First-principles data

r2SCAN+SOC gives NiPd8Cu2 (C2/m) a MAE per unit volume of 0.42 MJ/m³, a MAE of 0.40 meV per magnetic atom, an anisotropy field of 4.5 T, a magnetic hardness parameter √(K/(μ₀M_s²)) of 3.09 and a theoretical maximum energy product of 11 kJ/m³.

r2SCAN+SOC gives MnFe5Al6 (Cmmm) a MAE per unit volume of 0.045 MJ/m³ and a MAE of 0.0073 meV per magnetic atom.

r2SCAN+SOC predicts that VNi3Pt (Cm) has a MAE per unit volume of 0.24 MJ/m³, a MAE of 0.022 meV per magnetic atom, an anisotropy field of 2.9 T, a magnetic hardness parameter √(K/(μ₀M_s²)) of 2.60 and a theoretical maximum energy product of 9 kJ/m³.

r2SCAN+SOC predicts that Sc3MnC4 (Immm) has a MAE per unit volume of 0.062 MJ/m³ and a MAE of 0.035 meV per magnetic atom.

r2SCAN+SOC gives C22H28MnN4O6 (P-1) a MAE per unit volume of 0.0065 MJ/m³ and a MAE of 0.021 meV per magnetic atom.

r2SCAN+SOC gives Zr2CoZn16 (R3m) a MAE per unit volume of -0.0078 MJ/m³ and a MAE of -0.013 meV per magnetic atom.

r2SCAN+SOC gives Ba3CoO5 (I4/mcm) a MAE per unit volume of 0.38 MJ/m³ and a MAE of 0.37 meV per magnetic atom.

r2SCAN+SOC predicts that TiVSe4 (P2/m) has a MAE per unit volume of 0.24 MJ/m³ and a MAE of 0.19 meV per magnetic atom.

r2SCAN+SOC gives Fe2P3S (Pm) a MAE per unit volume of 0.038 MJ/m³ and a MAE of 0.0092 meV per magnetic atom.

r2SCAN+SOC gives SrCaMnWO6 (F-43m) a MAE per unit volume of -0.078 MJ/m³ and a MAE of -0.062 meV per magnetic atom.

r2SCAN+SOC predicts that Sc2TiCo3 (Cmmm) has a MAE per unit volume of 0.0033 MJ/m³ and a MAE of 0.0006 meV per magnetic atom.

r2SCAN+SOC predicts that ZrMn4Ni15 (P4/mmm) has a MAE per unit volume of -0.12 MJ/m³ and a MAE of -0.013 meV per magnetic atom.

r2SCAN+SOC predicts that CoRh2InB (P4/mmm) has a MAE per unit volume of 0.52 MJ/m³ and a MAE of 0.21 meV per magnetic atom.

r2SCAN+SOC gives V2Co3Ga3 (Immm) a MAE per unit volume of 0.13 MJ/m³ and a MAE of 0.026 meV per magnetic atom.

r2SCAN+SOC gives HfTi4Se8 (R-3m) a MAE per unit volume of -0.061 MJ/m³ and a MAE of -0.027 meV per magnetic atom.

r2SCAN+SOC gives MgCrO3 (P-1) a MAE per unit volume of 0.073 MJ/m³ and a MAE of 0.022 meV per magnetic atom.